First-principles data

As1 Ba4 Br1 Te2 (I4/mmm) was studied in r2SCAN+D3(BJ) (remark: doubtful: it includes the strain energy of another functional's geometry), where its E_f equals -2.02 eV atom⁻¹.
Au2 Ni5 Rh4 (P-1) was studied in r²SCAN (remark: doubtful: it includes the strain energy of another functional's geometry), where its E_f equals 0.10 eV atom⁻¹.
Mo1 O6 Rb1 Te1 (P-31m) was studied in r²SCAN, where its E_f equals -1.69 eV atom⁻¹.
Hf1 O8 Ta1 W2 (C2/m) was studied in LDA (remark: doubtful: it includes the strain energy of another functional's geometry), where its E_f equals -2.80 eV atom⁻¹.
Within optB88-vdW, titanium tritelluride (P21/m) (remark: doubtful: it includes the strain energy of another functional's geometry) is found to have an E_f of -0.46 eV atom⁻¹.
Ba1 Be2 F8 Na2 (R-3m) was studied in GGA-PBEsol, where its E_f equals -3.24 eV atom⁻¹.
Within LDA, C2 In4 Se1 Sn1 (P-6m2) (remark: doubtful: it includes the strain energy of another functional's geometry) is found to have an E_f of 0.57 eV atom⁻¹.
Within HSE, LaRuCoSi2 (I-4m2) (remark: doubtful: it includes the strain energy of another functional's geometry) is found to have an E_f of -0.80 eV atom⁻¹.
Sr3Al3Ge2TaO14 (P321) was studied in r²SCAN, where its E_f equals -2.99 eV atom⁻¹.
CaFeIrGe2 (I-4m2) was studied in LDA, where its E_f equals -0.56 eV atom⁻¹.
Y2Mn3OsSi4 (P-4m2) was studied in PET-OMat-S (machine-learned potential), where its E_f equals -0.69 eV atom⁻¹.
Within PET-OMat-S (machine-learned potential), Co3 Ir1 Ta2 (R-3m) is found to have an E_f of -0.30 eV atom⁻¹.
ordered CdS0.5Se0.5 (R-3m) was studied in SOGGA, where its E_f equals -0.48 eV atom⁻¹.
Within r2SCAN+D3(BJ), VSSe (Cm) is found to have an E_f of -0.97 eV atom⁻¹.
LiNCO (Cmcm) was studied in r2SCAN+D3(BJ), where its E_f equals -1.12 eV atom⁻¹.
ordered Ga0.875Al0.125Te0.25Se0.75 (P3m1) was studied in mBEEF (remark: doubtful: it includes the strain energy of another functional's geometry), where its E_f equals -0.56 eV atom⁻¹.
Within AM05, La1 O6 Sc3 (Imm2) (remark: doubtful: it includes the strain energy of another functional's geometry) is found to have an E_f of -3.54 eV atom⁻¹.
ordered Zr0.5Ti0.5FeIrGa (P-4m2) was studied in PET-OMat-S (machine-learned potential), where its E_f equals -0.57 eV atom⁻¹.
Within HSE, BiSbOSe2 (Cmc21) (remark: doubtful: it includes the strain energy of another functional's geometry) is found to have an E_f of -0.53 eV atom⁻¹.
Ga2 Ti2 W1 (P4/mbm) was studied in r²SCAN, where its E_f equals -0.36 eV atom⁻¹.
Within rev-vdW-DF2, Cl1 H1 S1 Zr1 (R3m) is found to have an E_f of -1.54 eV atom⁻¹.
Ir3 Se4 (R-3m) was studied in rev-vdW-DF2, where its E_f equals -0.03 eV atom⁻¹.
Within r²SCAN, Ce2 N1 Ni1 Zn1 (P4/mmm) is found to have an E_f of -0.44 eV atom⁻¹.
Au1 Ti5 (C2/m) was studied in r²SCAN, where its E_f equals -0.14 eV atom⁻¹.